{"compound": "VB₂", "space_group": "No. 166", "method": "r²SCAN", "net spin moment [μB per atom]": 0.0}
{"compound": "AlGa₃In₂As₆", "space_group": "No. 1", "method": "r2SCAN+rVV10", "shear elastic modulus [GPa]": 39, "E-modulus [GPa]": 99}
{"compound": "anticotunnite Li₂O", "method": "r²SCAN", "bulk elastic modulus [GPa]": 80, "lab value": "bulk modulus 188 GPa (anti-cottunite)"}
{"compound": "Zn3Al2Sn3As8", "space_group": "I-43m", "method": "a learned potential, on slabs that it relaxed and DFT didn't", "area-weighted surface energy of the Wulff shape (MLIP-relaxed slabs, no DFT relaxation) [J m⁻²]": 0.78, "fractional contribution of the dominant facet family to the Wulff surface area, using MLFF-relaxed rather than DFT-relaxed slabs [%]": 98, "flatness of the Wulff polyhedron based on surface slabs relaxed only with a machine-learned force field": 1, "elongation of the equilibrium crystal shape from slabs relaxed with a machine-learned potential rather than DFT": 1, "sphericity Ψ of the Wulff construction from slabs optimized with a machine-learned interatomic potential and not with DFT": 0.95}
{"compound": "Mo₃O₈", "space_group": "No. 4", "method": "r2SCAN+U", "V/N [Å³ per atom]": 16}
{"compound": "ScSbSe3", "space_group": "Fddd", "method": "r2SCAN+rVV10", "shear elastic modulus [GPa]": 25, "E-modulus [GPa]": 62}
{"compound": "ScAgAl3", "space_group": "Cmmm", "system": "(010) surface", "method": "r²SCAN", "WF [eV]": 4.2}
{"compound": "Nb12TlInSi4C6", "space_group": "P-6", "system": "(0001) surface", "method": "r²SCAN", "surface energy per unit area [J m⁻²]": 1.8}
{"compound": "CaSiTeO₆ (101̄2) surface", "space_group": "No. 182", "method": "r²SCAN", "surface energy per unit area [J m⁻²]": 1.1}
{"compound": "BiCsO₂", "space_group": "No. 15", "method": "HSE", "computed minimum direct energy gap [eV]": 3.35, "computed Eg^SOC [eV]": 3.27}
{"compound": "kappa-Al₂O₃ (120) surface", "method": "r²SCAN", "ionization energy [eV]": 6.9}
{"compound": "Ca₃Li₄Ge₂N₆", "space_group": "No. 12", "method": "r2SCAN+rVV10", "bulk elastic modulus [GPa]": 102}
{"compound": "Ni₃CsGe₄", "space_group": "No. 166", "method": "GGA-PBEsol", "V/N [Å³ per atom]": 19}
{"compound": "LuLaTeO₆", "space_group": "No. 19", "method": "r²SCAN", "V/N [Å³ per atom]": 14}
{"compound": "BiMgSrI", "space_group": "No. 164", "method": "r2SCAN+rVV10", "bulk elastic modulus [GPa]": 21}
{"compound": "Sn₂₇Pd₂₇Zr₂₆", "space_group": "No. 216", "method": "r²SCAN", "bulk elastic modulus [GPa]": 125}
{"compound": "ThFeP", "space_group": "P63/mmc", "method": "r²SCAN", "E_f [eV atom⁻¹]": -0.9}
{"compound": "Ag₂LiSbS₄", "space_group": "No. 31", "method": "r2SCAN+rVV10", "E_f [eV atom⁻¹]": -0.4}
{"compound": "Li3Ag2AuGa4Al2O12", "space_group": "C2/m", "method": "an optimally tuned hybrid (PBE-based, with a spin-orbit correction)", "computed smallest vertical gap minus fundamental gap at the optimally tuned hybrid level [eV]": 0.02}
{"compound": "B₃AsP₂", "space_group": "No. 9", "system": "H interstitial (Hᵢ)", "method": "the study of a defect (r2SCAN, against HSE06's band edges)", "mid-gap defect formation energy in the most favourable chemical-potential limit [eV]": 3.08}
{"compound": "NiCoNbTiSi₂ (121) surface", "space_group": "No. 26", "system": "without spin polarization", "method": "r²SCAN", "surface energy per unit area [J m⁻²]": 2.5}
{"compound": "In₁₆PbSe₇S₁₆", "space_group": "No. 1", "method": "HSEsol", "V/N [Å³ per atom]": 30}
{"compound": "orthorhombic perovskite MnCaO₃", "method": "r2SCAN+U", "V/N [Å³ per atom]": 10}
{"compound": "TiMg₃LaKSb₂TeO₁₅", "space_group": "No. 147", "method": "r²SCAN", "net spin moment [μB per atom]": 0.0}